DFT results

iron selenide [P6₃mc, No. 186]; r²SCAN (remark: not the ground state; doubtful: it includes the strain energy of another functional's geometry); energy per atom referenced to the P63/mmc structure: -52.02 meV per atom
copper(II) selenide [Fm3̄m, No. 225]; PET-OMat-S (machine-learned potential) (remark: doubtful: it includes the strain energy of another functional's geometry); energy per atom referenced to the P63/mmc structure: 59.66 meV per atom
carbon [R3̄m, No. 166], starting from R3̄m structure 1; rev-vdW-DF2; energy per atom referenced to the P63/mmc structure: 3.92 meV per atom
hafnium nitride [P6₃mc, No. 186]; PET-OMAD-S (machine-learned potential); energy per atom referenced to the P63/mmc structure: 377.9 meV per atom
niobium nitride [P6₃mc, No. 186]; PET-OMat-S (machine-learned potential); energy per atom referenced to the P63/mmc structure: 196.5 meV per atom
palladium antimonide [F4̄3m, No. 216]; PET-OMat-S (machine-learned potential); energy per atom referenced to the P63/mmc structure: 354.7 meV per atom
strontium oxide [P4/nmm, No. 129]; GGA-PBEsol; energy per atom referenced to the P63/mmc structure: 185.1 meV per atom
cubic boron nitride; DFT-LDA; energy per atom referenced to the P63/mmc structure: -64.61 meV per atom
vanadium nitride [P6₃/mmc, No. 194], initial structure: NiAs type; GFN1-xTB (tight binding); energy per atom referenced to the P63/mmc structure: -12.69 meV per atom
K2CO3 [P21/c]; PET-MAD-S 1.6 (machine-learned potential); energy per atom referenced to the P63/mmc structure: -14.86 meV per atom
iron arsenide [P6₃/mmc, No. 194], wurtzite starting geometry; AM05 (remark: not the ground state; doubtful: it includes the strain energy of another functional's geometry); energy per atom referenced to the P63/mmc structure: 491.4 meV per atom
titanium germanide TiGe [F4̄3m, No. 216]; PET-OMAD-S (machine-learned potential); energy per atom referenced to the P63/mmc structure: 598.8 meV per atom